Computed values

Task: estimate the optB88-vdW//rev-vdW-DF2 result for the reaction NiCl2* + Si* → NiCl* + SiCl* on Ni(111) (remark: the same calculation in rev-vdW-DF2 missed its lab check; the saddle is only one stage's, and another may be higher; a lower minimum lies just before the saddle; DFT didn't follow the whole path).
Answer: barrier height from the separately adsorbed reactants 0.20 eV

Task: estimate the r2SCAN+rVV10 on rev-vdW-DF2 geometries result for an ordered monolayer of the phosphonic acid C8H19O3P (R-PO(OH)2 → RPO3H* + ½ H2, R = octyl) on bare CoSi2(111), ending in a Si-Co-Si trilayer (3.28 molecules per nm², 2 per cell) (remark: this kind of calculation missed its lab check; such changes were mostly too negative; includes a rearrangement of the surface).
Answer: work function shift relative to the uncoated surface -2.50 eV

Q: What does HSE06 give for a Ga vacancy decorated with H near the interface of a pseudomorphic Al0.25Ga0.75N layer on GaN(0001) (4.2 Å into the Al0.25Ga0.75N from interface 1, the Ga face, (0001), of GaN against Al0.25Ga0.75N) (remark: one site in one model; a broken-symmetry spin state)?
A: The integrated spin density in charge state +1 is 1 μB, the H–N bond length, the shortest bond of the H atom, in charge state +1 is 1.020 Å, the IAO atomic charge of H for the defect in charge state +1 is 0.29 e and the peak single-atom spin from Hirshfeld population analysis, on N, in the +1 charge state is 0.75 μB.

Q: What does optB88-vdW//rev-vdW-DF2 give for CCHCHCHCCHCHC* → CHCHCHC* + CCHCHC* on Rh(111) precovered with 6.0 O atoms/nm² (1.01 nm² cell) (remark: the same calculation in rev-vdW-DF2 missed its lab check on clean surfaces' barriers; the layer rearranges into a higher form than its reference, and a lower one may exist)?
A: The ETS − EIS, with the adsorbed reactant as initial state is 1.16 eV.

Task: estimate the HSE06//r2SCAN+rVV10 result for the reaction H(g) → H(surface) on GaN (10-10) surface, bare before adsorption, with 18.3 × 10¹⁴ H atoms/cm² adsorbed (0.99 nm² cell) (remark: not checked against measurements; a rebuilt layer, which a real surface needn't reach).
Answer: average reaction energy from zero to this coverage -2.84 eV

Q: What does DD-PBE0 on HSE06 geometries give for the Hf_Zr–Mg_Zr pair in m-ZrO2 (charge -1, spin 1/2, about C1 symmetry, nucleus: Hf with 7 O at 2.05 to 2.23 Å, part of the defect, 2.23 Å from the atom with the most spin) (remark: this charge is never the stable one; the isotropic part lacks core polarization)?
A: The isotropic hyperfine coupling constant of ¹⁷⁷Hf is -16.1 MHz and the ¹⁷⁷Hf anisotropic hyperfine parameter b (A∥ = a + 2b) is -0.69 MHz.

Task: estimate the r2SCAN result for a Ru_Mg center in ordered Mg0.5Zn0.5O [Pmc2_1, No. 26] (an ordered alloy).
Answer: closest ruthenium–oxygen distance, charge state 0 2.05 Å and ruthenium displacement from the lattice site in the 0 charge state 0.33 Å

Q: What does HSE06 give for Ti on Al's site next to Zr on Al's site in wurtzite AlN [P63mc] (charge +1, spin 1/2, about Cs symmetry, nucleus: Al with 4 N at 1.88 to 1.93 Å, 3.0 Å from the atom with the most spin) (remark: the isotropic part lacks core polarization)?
A: The isotropic ²⁷Al HFCC is 22.7 MHz and the ²⁷Al anisotropic hyperfine constant b (A∥ = a + 2b) is 1.07 MHz.

Q: What does r2SCAN on HSE06 geometries give for Ag on Si's site in β-Si3N4 [P63/m] (charge -1, spin 1, about Cs symmetry, nucleus: Ag with 4 N at 2.02 to 2.08 Å, part of the defect and with the most spin) (remark: transition-metal guests' couplings missed their lab check; the orbital term is left out, and may be large)?
A: The axial component b of the ¹⁰⁷Ag hyperfine tensor (A∥ = A_iso + 2b) is -7.00 MHz.

Task: estimate the HSE06 result for oxygen vacancy with incorporated nitrogen near the interface between amorphous Al2O3 and the amorphous InGaZn4O7 beneath it (6.4 Å into the amorphous InGaZn4O7 from interface 1) (remark: one site in one model; a lower structure may be missing; the passivant doesn't stay bonded at the defect; a nearby site is lower; a lower state of another sort isn't counted; includes a wider rearrangement of the stack; not checked against measurements).
Answer: passivation reaction energy referenced to N2 molecules, with the Fermi level at mid-gap of amorphous InGaZn4O7 (negative = exothermic) 1.99 eV

Q: What does HSE06 give for Ti on C's site in C [Fd-3m] (charge +1, spin 1/2, about C1 symmetry, nucleus: C with 4 C at 1.52 to 1.55 Å, 3.91 Å from the atom with the most spin)?
A: The ¹³C Fermi contact term a is 5.27 MHz, the b(¹³C) (where A∥ = a + 2b) is 2.97 MHz, the local spin population from Voronoi analysis is 0.018 electrons, the s-orbital spin population in the atom's PAW sphere is 0.001 electrons and the atomic p spin population ρp (PAW sphere) is 0.013 electrons.

Task: estimate the LAK on r2SCAN geometries result for 4H-SiC (space group P6₃mc) in which O replaces 2.78% of the Si atoms (1.3×10²¹ cm⁻³) (periodic array of neutral dopants, site beside 4 C (hexagonal), at the undoped r2SCAN lattice, site symmetry m, no spin-orbit coupling) (remark: not checked against measurements; another form is close in energy, and other methods may prefer it).
Answer: magnetic moment per dopant atom 2 μB, local spin moment m_O 0.14 μB and magnetic moment on the atoms neighboring O 0.82 μB

Q: What does rev-vdW-DF2 give for an ordered monolayer of the amine C10H6F17N (R-NH2 → RNH2*, R = 1H,1H,2H,2H-perfluorodecyl) on clean RuAl(110) (2.66 molecules per nm², 1 per cell) (remark: not checked against measurements; r2SCAN+rVV10's magnetism here may be an artefact)?
A: The per-molecule reaction energy ΔEr (from the uncoated surface and gaseous reactant, ΔEr < 0 favorable) is -1.77 eV, the reaction energy per unit area relative to the uncoated surface and gas-phase molecules (negative = favorable) is -4.7 eV/nm² and the work function Φ of the uncoated substrate is 4.94 eV.

Task: estimate the HSE06 result for the oxygen vacancy near the interface between Al2O3 and As-terminated In0.5Ga0.5As(001) (5.2 Å into the amorphous Al2O3 from interface 1, the upper As-terminated (001) face of In0.5Ga0.5As against Al2O3, at a site bonded to 3 Al) (remark: one site in one model; one charge is only metastable; the glass itself may hold the carrier; this method missed its lab check; includes rebonding).
Answer: mass-weighted displacement ΔQ between charge states +1 and 0 12.8 amu^½ Å

Q: What does PBE0-D3(BJ)/SMD//B3LYP-D4 give for H3PO4-facilitated water attack on cluster-modeled SiGe (SiH2(GeH3)-OH) with Si-O bond rupture in an aqueous medium (3 further explicit waters, etchant at 1 mol/L, associative path) (remark: this method missed its lab check; the change with temperature is unreliable)?
A: The log10 of the Eyring rate constant per bond (s⁻¹) at 80 °C and 1 M etchant is 2.7 and the log10 of the Eyring rate constant per bond (s⁻¹) at 160 °C and 1 M etchant is 2.9.

Task: estimate the ωB97X-D3(BJ) result for the gas-phase abstraction MoO2(acac)2 + CH3 → MoO2(CH3C(O)CHC(CH2)O)(acac) + CH4 (acac: acetylacetonate).
Answer: bond length r(C–H) (reactant 1, reacting bond) 1.10 Å, MBO of the reacting C–H bond in reactant 1 0.95, Hirshfeld stockholder charge of the first reactant's molybdenum atom 0.93 e and partial charge on the reacting carbon atom of the first reactant (Hirshfeld) -0.11 e

Task: estimate the HSE06 on r2SCAN geometries result for an O atom (bonded to 1 Ga and 2 Zn at 1.87 to 1.96 Å) in amorphous gallium-zinc oxide (1:2 Ga:Zn) (defect-free, quenched sample 5) (remark: such values missed their lab check; a learned potential made the glass).
Answer: ¹⁷O C_Q 3.69 MHz

Q: What does r2SCAN+rVV10 give for one H2O molecule in La2Hf2O7 with an amorphous structure (remark: not checked against measurements; a learned potential made the glass; for the intact gas, which may also react with the glass; in some cells a lower site may be missing, or the energy may include a settling of the glass)?
A: The E(host + gas) − E(host) − E(free gas) at the most stable site (median of 2 cells) is -0.80 eV and the ZPE-corrected solution energy at the most stable site (relative to the free gas, negative if bound, median of 2 cells) is -0.69 eV.

Task: estimate the PBEsol result for NiAl [Pm-3m, No. 221] (under a constant hydrostatic tension of 2 GPa, in shear on (110) along [001], other stresses relaxed, stress and strain counted from the hydrostatic state).
Answer: Cauchy shear stress at 1.4% shear strain 1.67 GPa, Cauchy shear stress at 3.5% shear strain 4.16 GPa, Cauchy shear stress at 7% shear strain 8.08 GPa, Cauchy shear stress at 10.5% shear strain 11.4 GPa, Cauchy shear stress at 14% shear strain 13.9 GPa and Cauchy shear stress at 17.5% shear strain 15.5 GPa

Q: What does r2SCAN+rVV10 give for wurtzite AlN with Mg on 8.33% of the cation sites and Hf on 8.33% of the cation sites ((0001) film at +2% biaxial strain, one quasi-random Al40Mg4Hf4N48 cell)?
A: The Q_Bader(Al), mean is 2.50 e.

Q: What does LAK ΔSCF on r2SCAN geometries give for a Ga atom (with a share of the trapped electrons; neighbours O at 1.97, 2.01 and 2.04 Å; nearest metal Zn at 2.90 Å; 1.65 Å from the defect) at an O vacancy with one H 3.1 Å away (charge -1; as H on metal; the missing O was bonded to 3 Ga; the metals nearest to the vacant site are Ga at 1.6 Å, Ga at 2.3 Å, Ga at 2.6 Å, Ga at 3.0 Å and Zn at 3.2 Å) in a-In–Ga–Zn–O with cation ratio In:Ga:Zn = 1:4:1 (remark: not checked against measurements; a learned potential made the glass; it may ionize in a larger cell; metals trap two of the electrons, and in HSE06 such forms are almost never as stable as charge +1; includes a lasting rearrangement of the glass; without the cell's charged background, about 0.2 eV higher per unit of positive charge)?
A: The EB(Ga 2p) − ⟨EB(Ga 2p, defect-free film)⟩ is -1.30 eV.

Q: What does r2SCAN give for the rearranged defect that replaces one Al with N in PtAl [P2_13, No. 198]?
A: The ΔV_rel, 216-site supercell is 3.1 Å3, the nearest defect atom–Al distance is 1.88 Å and the Q_Bader(N), defect atom is -2.34 e.

Task: estimate the LAK ΔSCF on r2SCAN geometries result for an O atom (neighbours Ga at 1.84 Å (which has 4 O), In at 2.17 Å (5 O), In at 2.45 Å (5 O), In at 2.47 Å (6 O); 2.49 Å from the defect) at an O vacancy holding two H (charge 0; as two H on metals; the missing O was bonded to 1 In and 2 Ga; nearest metals Ga at 1.8 Å, In at 2.2 Å, Ga at 2.4 Å, Ga at 3.4 Å and Ga at 3.8 Å) in a-In–Ga–Zn–O with cation ratio In:Ga:Zn = 2:3:1 (remark: not checked against measurements; a learned potential made the glass).
Answer: EB(O 1s) − ⟨EB(O 1s, defect-free film)⟩ -0.40 eV

Task: estimate the r2SCAN+rVV10 result for an unsupported (101) nanosheet comprising 8 cationic layers of orthorhombic Pca21-HfO2 (polar axis c, with 4 H2O taken up on each face per 36 Å² cell) (remark: not checked against measurements; it may have no barrier to the lower form; only metastable).
Answer: (d_6,7 − d_bulk)/d_bulk for cation planes numbered from the +P face 1.1 %